DFT results

Q: What does r2SCAN+rVV10 give for Ba₃GeO (#62)?
A: The conduction-band effective mass is 0.48 m_e.

Q: What does r2SCAN give for the potassium lead oxide K₆PbO₅ (#107)?
A: The conduction-band effective mass is 0.56 m_e.